Q: What does scalar-relativistic LDA give for a free pair of neutral carbon and iodine atoms (lowest-energy electronic solution found, vs. two non-interacting atoms) (remark: not checked against measurements)?
A: The pair interaction energy at an interatomic distance of 1.1 Å is 38.97 eV, the pair interaction energy at an interatomic distance of 1.2 Å is 22.90 eV, the pair interaction energy at an interatomic distance of 1.3 Å is 12.36 eV, the pair interaction energy at an interatomic distance of 1.4 Å is 5.600 eV, the pair interaction energy at an interatomic distance of 1.5 Å is 1.347 eV and the pair interaction energy at an interatomic distance of 1.6 Å is -1.261 eV.

Task: estimate the scalar-relativistic r2SCAN result for a free pair of neutral aluminum and cobalt atoms (lowest-energy electronic solution found, vs. two non-interacting atoms) (remark: not checked against measurements; r2SCAN's free Co atom has a configuration that isn't the lowest in CCSD(T)).
Answer: pair interaction energy at an interatomic distance of 1.4 Å 7.319 eV, pair interaction energy at an interatomic distance of 1.5 Å 3.910 eV, pair interaction energy at an interatomic distance of 1.6 Å 1.661 eV, pair interaction energy at an interatomic distance of 1.8 Å -0.738 eV and pair interaction energy at an interatomic distance of 2 Å -1.634 eV

Task: estimate the scalar-relativistic CCSD(T) result for a free pair of neutral sodium and scandium atoms (lowest-energy electronic solution found, vs. two non-interacting atoms) (remark: not checked against measurements).
Answer: pair interaction energy at an interatomic distance of 0.125 Å 11457.4 eV, pair interaction energy at an interatomic distance of 0.15 Å 8354.4 eV, pair interaction energy at an interatomic distance of 0.2 Å 4812.3 eV, pair interaction energy at an interatomic distance of 0.25 Å 3009.4 eV, pair interaction energy at an interatomic distance of 0.3 Å 2023.3 eV and pair interaction energy at an interatomic distance of 0.35 Å 1444.2 eV

Task: estimate the scalar-relativistic ωB97M-V result for an isolated pair of neutral Zr and Mo atoms (lowest electronic state found, relative to the separate atoms) (remark: not checked against measurements).
Answer: pair interaction energy at an interatomic distance of 0.3 Å 10162.9 eV, pair interaction energy at an interatomic distance of 0.35 Å 6864.6 eV, pair interaction energy at an interatomic distance of 0.4 Å 4890.8 eV, pair interaction energy at an interatomic distance of 0.45 Å 3446.0 eV, pair interaction energy at an interatomic distance of 0.5 Å 2466.6 eV and pair interaction energy at an interatomic distance of 0.6 Å 1372.7 eV

Task: estimate the scalar-relativistic CCSD(T) result for an isolated pair of neutral Ni and Re atoms (lowest electronic state found, relative to the separate atoms) (remark: not checked against measurements; lacks spin-orbit coupling, which matters here).
Answer: pair interaction energy at an interatomic distance of 1.1 Å 84.76 eV, pair interaction energy at an interatomic distance of 1.2 Å 51.12 eV, pair interaction energy at an interatomic distance of 1.3 Å 30.89 eV, pair interaction energy at an interatomic distance of 1.4 Å 18.64 eV, pair interaction energy at an interatomic distance of 1.5 Å 10.89 eV and pair interaction energy at an interatomic distance of 1.6 Å 6.072 eV

Task: estimate the scalar-relativistic Hartree-Fock result for a free pair of neutral potassium and iodine atoms (lowest-energy electronic solution found, vs. two non-interacting atoms) (remark: not checked against measurements).
Answer: pair interaction energy at an interatomic distance of 0.6 Å 1036.4 eV, pair interaction energy at an interatomic distance of 0.7 Å 626.1 eV, pair interaction energy at an interatomic distance of 0.8 Å 404.1 eV, pair interaction energy at an interatomic distance of 0.9 Å 273.3 eV, pair interaction energy at an interatomic distance of 1 Å 190.6 eV and pair interaction energy at an interatomic distance of 1.1 Å 134.5 eV

Q: What does scalar-relativistic r2SCAN give for an isolated pair of neutral Co and Kr atoms (lowest electronic state found, relative to the separate atoms) (remark: not checked against measurements; r2SCAN's free Co atom has a configuration that isn't the lowest in CCSD(T))?
A: The pair interaction energy at an interatomic distance of 2.6 Å is 0.035 eV and the pair interaction energy at an interatomic distance of 2.8 Å is -0.011 eV.

Q: What does scalar-relativistic CCSD(T) give for an isolated pair of neutral Sn and La atoms (lowest electronic state found, relative to the separate atoms) (remark: not checked against measurements)?
A: The pair interaction energy at an interatomic distance of 1.6 Å is 32.74 eV, the pair interaction energy at an interatomic distance of 2.2 Å is 1.379 eV, the pair interaction energy at an interatomic distance of 2.4 Å is -0.806 eV and the pair interaction energy at an interatomic distance of 2.6 Å is -1.732 eV.

Q: What does scalar-relativistic Hartree-Fock give for an isolated pair of neutral Zn and Ag atoms (lowest electronic state found, relative to the separate atoms) (remark: not checked against measurements)?
A: The pair interaction energy at an interatomic distance of 1.3 Å is 42.29 eV, the pair interaction energy at an interatomic distance of 1.4 Å is 27.13 eV, the pair interaction energy at an interatomic distance of 1.5 Å is 17.52 eV, the pair interaction energy at an interatomic distance of 1.6 Å is 11.36 eV, the pair interaction energy at an interatomic distance of 1.8 Å is 4.795 eV and the pair interaction energy at an interatomic distance of 2 Å is 1.985 eV.

Task: estimate the scalar-relativistic ωB97M-V result for a free pair of neutral gallium and molybdenum atoms (lowest-energy electronic solution found, vs. two non-interacting atoms) (remark: not checked against measurements).
Answer: pair interaction energy at an interatomic distance of 0.7 Å 600.5 eV, pair interaction energy at an interatomic distance of 0.8 Å 356.8 eV, pair interaction energy at an interatomic distance of 0.9 Å 223.0 eV, pair interaction energy at an interatomic distance of 1 Å 142.7 eV, pair interaction energy at an interatomic distance of 1.1 Å 92.20 eV and pair interaction energy at an interatomic distance of 1.2 Å 59.93 eV

Task: estimate the scalar-relativistic LDA result for a free pair of neutral scandium and zirconium atoms (lowest-energy electronic solution found, vs. two non-interacting atoms) (remark: not checked against measurements).
Answer: pair interaction energy at an interatomic distance of 1.2 Å 47.14 eV, pair interaction energy at an interatomic distance of 1.3 Å 28.94 eV, pair interaction energy at an interatomic distance of 1.4 Å 17.01 eV, pair interaction energy at an interatomic distance of 1.5 Å 8.993 eV, pair interaction energy at an interatomic distance of 1.6 Å 3.803 eV and pair interaction energy at an interatomic distance of 1.8 Å -1.300 eV

Q: What does scalar-relativistic ωB97M-V give for an isolated pair of neutral Ni and Xe atoms (lowest electronic state found, relative to the separate atoms) (remark: not checked against measurements)?
A: The pair interaction energy at an interatomic distance of 0.7 Å is 706.3 eV, the pair interaction energy at an interatomic distance of 0.8 Å is 429.0 eV, the pair interaction energy at an interatomic distance of 0.9 Å is 259.6 eV, the pair interaction energy at an interatomic distance of 1 Å is 158.3 eV, the pair interaction energy at an interatomic distance of 1.1 Å is 98.45 eV and the pair interaction energy at an interatomic distance of 1.2 Å is 62.32 eV.